{"formula": "InGaZnO4", "sg": "P2/m", "case": "N on O's site, Ga and Zn ordered in rows, charge -1, Cs symmetry", "xc": "RPBE at r2SCAN's lattice", "average distance between the defect N atom and 2 neighboring Ga atoms [Å]": 1.871}